First-principles data

| Formula | System | Functional | Remark | Result |
|---|---|---|---|---|
| clean TiN(100) | Si2Cl6 adsorbed on a full inhibitor layer of butanethiol (bound by BuSH → C4H9S* + ½ H2; 5.6 per nm²), 1.78 nm² periodic slab, gas held at 10 Pa | transition-state theory on optB88-vdW//r²SCAN+rVV10 | not checked against measurements; the reference layer relaxed to a lower form; with estimated vibrations | log10 θ_mol,eq (fractional, non-reactive) at 400 °C -9.8 |
| OH-terminated amorphous HfO2 (6.7 OH nm⁻²) | reaction Hf(NMe2)4 → HfC8H24N4(H)* (in which the surface's O-H bond parts, with what it took from the surface in brackets; Hf(NMe2)4 = tetrakis(dimethylamido)hafnium) at a full inhibitor layer of butyltrihydroxysilane (bound by Si(nBu)(OH)3 + OH* → SiC4H11O3* + H2O; 4.2 per nm²), less one molecule per cell,, 1.19 nm² surface unit cell | ωB97M-V//r²SCAN+rVV10 | not checked against measurements; from a constrained structure, not a true saddle; one patch of a glass that a learned potential made; the reference layer relaxed to a lower form | energy of the transition state with respect to the separated reactants -0.92 eV; activation barrier from the adsorbed state 0.13 eV |
| bare Ru(0001) | reaction Ir(acac)3 → C15H20IrO6* + H* (by C-H scission; Ir(acac)3 = tris(acetylacetonato)iridium) at a full inhibitor layer of (dimethylamino)trimethylsilane (bound by SiMe3(NMe2) → SiC5H14N* + ½ H2; 1.9 per nm²), less one molecule per cell,, 1.57 nm² cell | r²SCAN+rVV10 | - | d(C–H) of the reacting pair at the TS 1.43 Å; d(H–Ru) of the reacting pair at the TS 1.72 Å; d(C–Ru) of the reacting pair at the TS 2.26 Å |
| bare copper(110) | reaction Ru(EtCp)2 → C14H17Ru* + H* (by C-H scission; Ru(EtCp)2 = bis(ethylcyclopentadienyl)ruthenium), 1.08 nm² surface unit cell | RPBE//r²SCAN+rVV10 | r2SCAN+rVV10 missed its lab check on barriers | energy of the transition state with respect to the separated reactants 2.05 eV |
| OH-terminated amorphous SiO2 (4.1 OH nm⁻²) | reaction [C7H5O2]* + HfCl4 → Cl* + [C7H5O2]HfCl3 at a full inhibitor layer of benzoic acid (bound by PhCOOH + OH* → C7H5O2* + H2O; 3.4 per nm²), 1.45 nm² surface unit cell | ωB97M-V//r²SCAN+rVV10 | not checked against measurements; an unconfirmed saddle; one patch of a glass that a learned potential made; the slab has a lower form | energy of the transition state with respect to the separated reactants 0.19 eV; activation barrier from the adsorbed state 1.31 eV |
| bare W(110) | reaction [C4H9S]* + MoCl5 → Cl* + [C4H9S]MoCl4 at a full inhibitor layer of butanethiol (bound by BuSH → C4H9S* + ½ H2; 6.1 per nm²), less one molecule per cell,, 1.48 nm² cell | r²SCAN+rVV10 | not checked against measurements; the reference layer relaxed to a lower form | overall reaction energy, separated reactants to separated products 0.14 eV |